Simulation summary

- monoclinic (P21/c) HfO2 with Sc on 12.5% of the cation sites and compensating vacancies on 3.12% of the O sites, clamped to the polar phase's (001) plane at -2% biaxial strain, in its own lowest orientation, one quasi-random Hf28Sc4O62 cell: r2SCAN+rVV10 (remark: not checked against measurements) computed band-gap energy (counting any defect levels) 4.02 eV
- perovskite-structured LaScO3, (111)-oriented film under -2% biaxial strain, space group P21/c: r2SCAN+rVV10 (remark: not checked against measurements) computed band-gap energy 4.49 eV
- perovskite-structured CaZrO3, (001)-oriented film under -2% biaxial strain, space group P21/m: DD-PBE0 on r2SCAN+rVV10 geometries (remark: not checked against measurements) computed band-gap energy 6.08 eV
- antipolar orthorhombic (Pbca) Hf0.5Zr0.5O2 with La on 6.25% of the cation sites, Si on 3.12% of the cation sites and compensating vacancies on 1.56% of the O sites, stress-free, one quasi-random Zr15Hf14La2SiO63 cell: HSE06 on r2SCAN+rVV10 geometries (remark: not checked against measurements) computed band-gap energy (counting any defect levels) 5.31 eV
- ZrO2 in the polar orthorhombic Pca2_1 structure with Y replacing 6.25% and Si replacing 3.12% of the cations, charge-balanced by vacancies on 1.56% of the O sites, unstressed, disorder represented by a single Zr29Y2SiO63 quasirandom cell: HSE06 on r2SCAN+rVV10 geometries (remark: not checked against measurements) computed band-gap energy (counting any defect levels) 5.21 eV
- antipolar orthorhombic (Pbca) ZrO2 with Ti on 12.5% of the cation sites, stress-free, one quasi-random Zr28Ti4O64 cell: DFT (r2SCAN) (remark: not checked against measurements) computed band-gap energy (counting any defect levels) 3.31 eV
- ZrO2 in the tetragonal P42/nmc phase with 6.25% cerium substitution on the cation sublattice, in-plane cell vectors of the polar phase's (111) plane scaled by -1% biaxial strain, own orientation of lowest energy, one special quasi-random Zr30Ce2O64 cell: HSE06 on r2SCAN+rVV10 geometries (remark: not checked against measurements) computed band-gap energy (counting any defect levels) 4.30 eV
- a (100) superlattice of rutile TiO2 and HfO2, 1 and 1 cation planes in turn, stress-free, space group Cmm2: DD-PBE0 on r2SCAN+rVV10 geometries (remark: not checked against measurements) computed band-gap energy 4.25 eV
- (11-20)-plane 180° domain wall of wz-AlN, inversion domain boundary of armchair type, -4% equibiaxial strain ⊥ c: r2SCAN+rVV10 (remark: not checked against measurements; small changes of the gap are unreliable) computed band-gap energy (of a single domain, on the supercell's k-mesh) 5.34 eV, computed band-gap energy (with the walls, on the supercell's k-mesh) 5.41 eV, valence band edge relative to the single-domain value -0.06 eV, Ec − Ec(single domain) 0.01 eV
- Al0.75Sc0.25N:Zn,O (layered hexagonal, planarity enforced, Zn = 4.17% of cations, O = 4.17% of anions), unstressed, disorder represented by a single Al34Sc12Zn2N46O2 quasirandom cell: HSE06 on r2SCAN+rVV10 geometries (remark: this method missed its lab check) computed band-gap energy (counting any defect levels) 3.06 eV
- polar orthorhombic HfO2 (space group 29) with cation-site Ba at 3.12% and compensating O vacancies on 1.56% of the O sublattice, (111) film, -2% biaxial strain, one Hf31BaO63 SQS, lowest-barrier unconstrained switching path found, 32 f.u.: HSE06 on r2SCAN+rVV10 geometries computed band-gap energy (at the transition state) 5.60 eV
- the 180° domain wall on (010) in polar orthorhombic (Pca21) Hf0.5Zr0.5O2, with the tetragonal pattern kept and the polar layers in register, cations ordered in planes that alternate along c: r2SCAN+rVV10 (remark: not checked against measurements) computed band-gap energy (of a single domain, on the supercell's k-mesh) 4.51 eV, computed band-gap energy (with the walls, on the supercell's k-mesh) 4.44 eV, valence band edge relative to the single-domain value 0.08 eV, Ec − Ec(single domain) 0.02 eV
- 6.25 cat.% Y + 3.12 cat.% Ti co-doped tetragonal ZrO2 (P42/nmc) with compensating O vacancies on 1.56% of O sites, unstressed, disorder represented by a single Zr29Y2TiO63 quasirandom cell: HSE06 on r2SCAN+rVV10 geometries (remark: not checked against measurements) computed band-gap energy (counting any defect levels) 5.31 eV
- anatase-structured TiO2, I41/amd structure at its equilibrium lattice parameters: HSE06 on r2SCAN+rVV10 geometries (remark: not checked against measurements) computed band-gap energy 3.69 eV
- ZrO2 in the polar orthorhombic Pca2_1 structure with Gd replacing 6.25% and Ti replacing 3.12% of the cations, charge-balanced by vacancies on 1.56% of the O sites, stress-free, one Zr29Gd2TiO63 SQS, most favourable unconstrained ferroelectric reversal path identified in a cell of 32 f.u.: HSE06 on r2SCAN+rVV10 geometries (remark: 4f levels left out) computed band-gap energy (at the transition state) 4.58 eV
- (21-30)-plane 180° domain wall of wz-SiC, IDB* inversion domain boundary, kinks every 2½ unit cells, wall step by motion of these kinks, biaxial strain of -4% normal to the c axis: HSE06 on r2SCAN+rVV10 geometries (remark: not checked against measurements; small changes of the gap are unreliable) computed band-gap energy (of a single domain, on the supercell's k-mesh) 2.65 eV, computed band-gap energy (with the walls, on the supercell's k-mesh) 2.83 eV, valence band edge relative to the single-domain value -0.05 eV, Ec − Ec(single domain) 0.13 eV
- periodic (100) heterostructure of rutile-structured TiO2 and SiO2, sublayers of 3 and 3 cation planes, respectively, stress-free P2/m structure: DD-PBE0 on r2SCAN+rVV10 geometries (remark: not checked against measurements) computed band-gap energy 3.14 eV
- Sr2TiO4:Ca (Ruddlesden-Popper structure, 4 Ca in place of Sr per 4 f.u.), minimum-energy configuration among those examined, no residual stress, sp. gr. P-421m: HSE06 on r2SCAN+rVV10 geometries (remark: not checked against measurements) computed band-gap energy 3.62 eV
- P21/c Hf0.5Zr0.5O2 co-doped with 12.5% Al on the cation sublattice and 6.25% F on the anion sublattice, unstressed, disorder represented by a single Hf14Zr14Al4O60F4 quasirandom cell: HSE06 on r2SCAN+rVV10 geometries (remark: not checked against measurements) computed band-gap energy (counting any defect levels) 5.58 eV
- polar orthorhombic (Pca21) ZrO2 with Ga on 3.12% of the cation sites, Sc on 3.12% of the cation sites and compensating vacancies on 1.56% of the O sites, stress-free, one quasi-random Zr30GaScO63 cell, uniform polarization reversal through the tetragonal structure: HSE06 on r2SCAN+rVV10 geometries computed band-gap energy (at the transition state) 5.12 eV
- perovskite-structured BaZrO3, (111)-oriented film under 0% biaxial strain, space group C2/m: HSE06 on r2SCAN+rVV10 geometries (remark: not checked against measurements; its symmetry isn't settled) computed band-gap energy 4.75 eV
- polar orthorhombic HfO2 (space group 29) with cation-site Mg at 3.12% and compensating O vacancies on 1.56% of the O sublattice, (111) film, -3% biaxial strain, one Hf31MgO63 SQS, lowest-barrier unconstrained switching path found, 32 f.u.: HSE06 on r2SCAN+rVV10 geometries computed band-gap energy (at the transition state) 5.45 eV
- an antiparallel bilayer of PtS2 in AbC AcB stacking, at +2% biaxial strain, sites lettered from the bottom, anions in capitals: HSE06 on r2SCAN+rVV10 geometries (remark: not checked against measurements) computed band-gap energy 1.78 eV
- cubic zinc-blende GaN with 8.33% of the cations substituted by Sc, unstressed, disorder represented by a single Ga44Sc4N48 quasirandom cell: r2SCAN+rVV10 (remark: the same calculation in HSE06 missed its lab check) computed band-gap energy (counting any defect levels) 2.41 eV
- tetragonal (P42/nmc) Hf0.5Zr0.5O2 with Be on 3.12% of the cation sites and compensating vacancies on 1.56% of the O sites, clamped to the polar phase's (111) plane at -2% biaxial strain, in its own lowest orientation, one quasi-random Zr16Hf15BeO63 cell: DFT-PBEsol (remark: not checked against measurements; the tetragonal cell is distorted, and is tetragonal only on average) computed band-gap energy (counting any defect levels) 4.01 eV
- Sn-doped Pbcn Hf0.5Zr0.5O2 (37.5 cat.% Sn), unstressed, disorder represented by a single Sn12Hf10Zr10O64 quasirandom cell: DFT-PBEsol (remark: not checked against measurements) computed band-gap energy (counting any defect levels) 3.15 eV
- rocksalt-structured ZnO with substitutional Mg at a cation fraction of 33.3%, unstressed, disorder represented by a single Zn32Mg16O48 quasirandom cell: DFT (LDA) (remark: the same calculation in HSE06 missed its lab check) computed band-gap energy (counting any defect levels) 1.86 eV
- rock-salt MgO with 8 Ca for Mg in 16 formula units, one quasi-random cell, stress-free, space group P1: DFT-PBEsol (remark: not checked against measurements) computed band-gap energy 4.02 eV
- beryllium- and tin-codoped wurtzite GaN, with 8.33% and 8.33% of cation sites occupied, respectively, unstressed, disorder represented by a single Ga40Be4Sn4N48 quasirandom cell: DFT-PBEsol (remark: the same calculation in HSE06 missed its lab check) computed band-gap energy (counting any defect levels) 1.35 eV
- zinc blende GaN with Zn on 8.33% of the cation sites and Zr on 8.33% of the cation sites, stress-free, one quasi-random Ga40Zn4Zr4N48 cell: HSE06 on r2SCAN+rVV10 geometries (remark: this method missed its lab check) computed band-gap energy (counting any defect levels) 2.62 eV
- w-Al0.75Sc0.25N:La with La at 16.7% of cation sites, (0001) thin film, in-plane biaxial strain +1%, one Al28Sc12La8N48 quasirandom supercell, homogeneous ferroelectric switching along the path through the planar h-BN-like configuration: HSE06 on r2SCAN+rVV10 geometries computed band-gap energy (at the transition state) 2.35 eV
- MoSSe/MoSe2 heterobilayer with AbA CaC stacking (MoSSe on top, S-Mo-Se from bottom to top), stacking sequence read from the bottom up, capital letters denote anions, lattice-matched by strain: HSE06 on r2SCAN+rVV10 geometries (remark: not checked against measurements) computed band-gap energy 1.11 eV